Computed values

DFT-r2SCAN predicts that dangling bond on a Si atom bonded to three Si, with added OH, near the interface of Si2N2O on Si(001) (z = 1.0 Å into Si, with z = 0 at interface 2) (remark: one site in one model; the site was built around H, so may be tight; a lower structure may be missing; its depth differs with its charge; not checked against measurements) has a passivation reaction energy (negative if exothermic) exchanging atoms with O2 molecules and H2 molecules (Fermi level at mid-gap of Si) of -3.88 eV and a passivation reaction energy (negative if exothermic) from H2O, releasing 1/2 H2 (Fermi level at mid-gap of Si) of -1.39 eV.